DFT results

Calculations on a substitutional Bi dopant (BiC) in C in Fd-3m (uncharged, spin moment 1 μB per defect, 1e20 defects per cm³) with PBEsol (partly with r²SCAN force constants) + T-matrix and Boltzmann transport (remark: the same calculation in r2SCAN missed its lab check; leaves out scattering by the defect's spin or reorientation; from a small supercell, whose images affect the defect strongly) yield a lattice thermal conductivity κL at 300 K in the mass-only approximation for defect scattering of 488 W m-1 K-1 and a κ_lat at 300 K with the defect modeled as a pure force-constant perturbation of 602 W m-1 K-1.
Calculations on OH⁻ attack on the Si-O bond of SiH3-OH in water (associative attack at 1 molar etchant, with 3 more water molecules included explicitly) with PBE0-D3(BJ)/SMD//B3LYP-D4 (remark: this method missed its lab check) yield a Gibbs free energy of the reactant complex relative to the separated reactants at 25 °C of -11.8 kJ/mol, a G_rel of the 1st TS (forming Si–O bond, 25 °C, zero at separated reactants) of 41.0 kJ/mol, a ΔG(INT) vs. separated reactants (adduct, 25 °C) of 13.9 kJ/mol, a free energy of the second transition state (Si–O bond breaking) relative to the isolated reactants at 25 °C of 41.2 kJ/mol and a Gibbs free energy of the product complex relative to the separated reactants at 25 °C of -15.9 kJ/mol.
Calculations on N on O's site next to Ti on Hf's site in HfO2 in Pca21 (charge 0, spin 1/2, on the O site with 3 Hf at a mean 2.10 Å, about C1 symmetry, nucleus: Ti with 1 N at 1.94 Å and 6 O at 2.03 to 2.28 Å, part of the defect, 1.94 Å from the atom with the most spin) with DD-PBE0 on HSE06 geometries (remark: transition-metal guests' couplings missed their lab check; this charge is never the stable one; the electron may be partly the host's own) yield a ⁴⁷Ti isotropic hyperfine coupling constant of 4.42 MHz and a ⁴⁷Ti anisotropic hyperfine coupling b (A∥ = a + 2b) of 0.37 MHz.
Calculations on the O interstitial next to an Al vacancy (O_i–V_Al) in ReAl6 in Cmcm (Al(8f) vacancy) with r²SCAN (remark: only metastable, as the same atoms are lower as a pair) yield a point-defect relaxation volume from a 224-site supercell calculation of 3.5 Å^3, a distance from the point-defect atom to the closest aluminum atom of 1.75 Å and a distance from the O defect atom to the center of the vacant site of 1.79 Å.
Calculations on F on O's site in amorphous In-Zn oxide (In:Zn = 1:3) (at an O site originally bonded to Zn at 1.95 Å, Zn at 2.00 Å, Zn at 2.03 Å, In at 2.05 Å) with HISS (remark: a learned potential made the glass; not checked against measurements; one site in one model; includes a lasting rearrangement of the glass) yield a Fermi level, counted upwards from the conduction band minimum, at which the ion takes two electrons and parts into a neutral O vacancy and a distant ion (charge +1) of 0.28 eV.
Calculations on a perovskite BaTiO3 supercell of 8 formula units with 1 Ti replaced by In and another 1 by Nb (most stable of the configurations tested, unstressed, monoclinic Cm) with HSE06 on r²SCAN+rVV10 geometries (remark: not checked against measurements) yield a calculated band gap of 3.56 eV.
Calculations on the band of the antisymmetric Hf-O stretch of O bonded to Hf and Zr (mixed with the Zr-O stretch of O bonded to Hf and Zr; antisymmetric Zr-O stretch of O bonded to Hf and three Zr; 2 modes per cell) at the reacting site after the step O-H* + O-HfCl3* → (O)2HfCl2* + HCl (earlier: HfCl4 binds at O-H and loses Cl as HCl) on hydroxylated monoclinic ZrO2(-111), with 4.5 bridging OH per nm² (1.3 nm² cell) with r²SCAN+rVV10 (remark: such values missed their lab check in r2SCAN+rVV10; the product may have lower forms; less sure, as it couples to atoms that were held) yield a minimum harmonic wavenumber among the band's modes of 525 cm^-1, a ν̃_harm of the band's highest-wavenumber component of 559 cm^-1, a harmonic vibrational frequency for an electric field normal to the surface of 536 cm^-1 and a band position (harmonic, electric vector parallel to the surface) of 554 cm^-1.
With r²SCAN+rVV10, we obtain for a gain peak (mostly the O-H stretch of hydrogen-bonded OH bonded to Si) in the infrared difference spectrum (after less before, reacting groups only, field normal to the surface, 20 cm-1 line width) of the step O-SiMe3* + HfCl4 → O-HfCl3* + SiMe3Cl (earlier: SiMe3(NMe2) binds at O-H and loses NMe2 as HNMe2) on hydroxylated α-cristobalite SiO2(101) (single silanols, 4.9 OH/nm²) (in-plane cell area of 1.6 nm²) (remark: such values missed their lab check in r2SCAN+rVV10; the product may have lower forms) a harmonic frequency of 3635 cm^-1.
With HSE06-D3(BJ)//r²SCAN+rVV10, we obtain for the reaction NH3(g) → NH2* + H* (dissociative adsorption; NH2 goes to the In atom and H to the N atom) at two bonded surface atoms (bare In and bare N) on clean InN(11-20) (1.40 nm² cell) (remark: not checked against measurements) a pre-reaction adsorption energy, negative when bound of -1.55 eV and a reaction energy from separated reactants to product of -1.41 eV.
With PBE0-D4//rev-vdW-DF2, we obtain for the sublimation 1/2 Ti2(C8H13O3)2(OiPr)6(s) → TiC17H34O6(g) (C8H13O3 has SMILES CC([O-])=CC(=O)OC(C)(C)C) (molecular crystal, space group P-1, Z = 2 in the primitive cell, hypothetical structure based on the Zr analogue) (remark: the same calculation in rev-vdW-DF2 missed its lab check on differences between like compounds) a sublimation energy at 0 K without ZPE of 107.6 kJ/mol and a sublimation enthalpy at 298 K from the static energy with a −2RT correction of 102.7 kJ/mol.
Calculations on randomly placed Pd atoms on Ru sites in Ru in P63/mmc (3.1 per 100 lattice sites) with r²SCAN on PBEsol geometries yield a N(EF) of 0.85 states/(eV atom).
With r²SCAN, we obtain for interstitial Cu at the Te core of the Frank partial of interstitial type in CdTe in F-43m (b = 1/3⟨111⟩, line direction ⟨110⟩, stacking fault on (111), lowest-energy core structure found, one defect per 18.5 Å of dislocation line) (remark: this method missed its lab check in Si; the clean core has a lower form, which was corrected for; the core shifts or is rebuilt, so it depends on the defects' spacing; includes the potential of a charged line, which depends on the cell) a defect–dislocation binding energy for q = +1, positive for attraction of 1.04 eV.
Calculations on one In atom on free-standing pristine monolayer WSe2 in the 1H phase, under 6% biaxial tension with r²SCAN+rVV10 (remark: not checked against measurements) yield a trans-sheet penetration energy barrier measured from the as-landed position of 2.80 eV.
Calculations on the rupture of the Al–O linkage in [Al(OH)3-OSi(OH)3]⁻, a cluster model of aluminum silicate, on reaction with HF2⁻ under aqueous conditions (extra explicit waters: 3, etchant: 1 M, path: new group binds to the metal first) with ωB97M-V/SMD//B3LYP-D4 (remark: this method missed its lab check; continuum solvation is poor at so high a charge; includes the metal's uptake of water; the metal may hold too few waters; forms with a further bridge, which can be much lower, were left out) yield a ΔG at 25 °C from the separated reactants to the first transition state (Al–F bond formation with hydrogen transfer) of 28.1 kJ/mol and a ΔG of TS2 vs. separated reactants (Al–F formation, 25 °C) of -16.4 kJ/mol.
Calculations on the removal of one surface atom as TiBr4(g) on tetragonal SrTiO3(001) with a TiO2 top layer, originally bare, after O-to-Br substitution of 2.5 O per nm² at 2 Br per replaced O (surface area of 1.21 nm² per cell) with rev-vdW-DF2//r²SCAN+rVV10 (remark: not checked against measurements; a rebuilt layer, which a real surface needn't reach; an upper bound) yield a ΔE_rem (minimum over sites found, any ligands supplied by the surface) of 4.37 eV.
Calculations on In-site Au (AuIn) in InP (minimum-energy configuration at every charge state) with HSE06 yield a (-1/-2) charge transition level above the VBM at -1.5% hydrostatic volume change of 0.848 eV, a (-1/-2) charge transition level above the VBM at +1.5% hydrostatic volume change of 0.823 eV, an Ev-referenced -1/-2 charge-state transition energy at -2% biaxial strain in the (001) plane, most favourable orientation of 0.849 eV, an Ev-referenced -1/-2 charge-state transition energy at +2% biaxial strain in the (001) plane, most favourable orientation of 0.820 eV, a CTL (-1/-2) from the valence band edge at -1% strain, [110] uniaxial loading, most favourable orientation of 0.828 eV and a CTL (-1/-2) from the valence band edge at +1% strain, [110] uniaxial loading, most favourable orientation of 0.832 eV.